DFT results

We ran EAM (force field) on Co2 Fe3 Pt1 (space group P-3m1) and found that its elastic constant C44 is 69.03 GPa.